Computed values

hexagonal Ge7N12Nb3 (#193)
functional: r²SCAN
magnetic moment: 0.00 μB/atom

cubic Ni4Sn4Th3Zr (#215)
functional: r²SCAN+rVV10
magnetic moment: 0.00 μB/atom

orthorhombic Ac3GeS2 (#71)
functional: r²SCAN
magnetic moment: 0.00 μB/atom

W5Mo3Se8S16 (C2)
functional: HSE06+D3
magnetic moment: 0.00 μB/atom

tetragonal AsSnTaV4W17 (#107)
functional: r²SCAN
remark: the magnetic order is undecided
magnetic moment: 0.01 μB/atom

monoclinic N5NaTa2Ti2 (#12)
functional: r²SCAN
magnetic moment: 0.00 μB/atom

rhombohedral CoY (#166)
functional: r²SCAN
magnetic moment: 0.00 μB/atom
measured: CoY (amorphous): saturation moment per atom = 0.3 μB (film, 4.2 K)

Ta24Os5Ir3 (Im-3)
functional: GGA-PBEsol
magnetic moment: 0.00 μB/atom

tetragonal Ag2KPS4 (#121)
functional: HSE
magnetic moment: 0.00 μB/atom

monoclinic GeInN3Zn (#4)
functional: r²SCAN
magnetic moment: 0.00 μB/atom

orthorhombic MgNbO6W (#18)
functional: r²SCAN+U
remark: the magnetic order is undecided
magnetic moment: 0.11 μB/atom

monoclinic O4PtRh (#10)
functional: r²SCAN
remark: the magnetic order is undecided
magnetic moment: 0.17 μB/atom

cubic Mg23Tb6 (#225)
functional: BEEF-vdW
remark: 4f moments left out
magnetic moment: 0.00 μB/atom

rhombohedral CeO6Sr4 (#167)
functional: r²SCAN
magnetic moment: 0.00 μB/atom

half-Heusler MgCuSb (F-43m)
functional: r²SCAN
magnetic moment: 0.00 μB/atom

C15 ErPt2
functional: r²SCAN
remark: 4f moments left out
magnetic moment: 0.00 μB/atom
measured: saturation moment per atom = 2.49 μB

tetragonal AgAsCu2Te4 (#121)
functional: r²SCAN
magnetic moment: 0.00 μB/atom

monoclinic HgLu2O4 (#12)
functional: r²SCAN
magnetic moment: 0.00 μB/atom

monoclinic sodium zinc orthosilicate (#7)
functional: r²SCAN
magnetic moment: 0.00 μB/atom

monoclinic HN3NiO9 (#9)
functional: r²SCAN+U+rVV10
remark: the magnetic order is undecided
magnetic moment: 0.14 μB/atom

tetragonal Ca2CdSnTe4 (#123)
functional: r²SCAN+rVV10
magnetic moment: 0.00 μB/atom

monoclinic AlHfKN4Si (#11)
functional: r²SCAN+rVV10
magnetic moment: 0.00 μB/atom

rhombohedral Cl2Pt2Sb2Sr3 (#166)
functional: r²SCAN+rVV10
magnetic moment: 0.00 μB/atom

tetragonal Al4BaIr4 (#123)
functional: r²SCAN+rVV10
magnetic moment: 0.00 μB/atom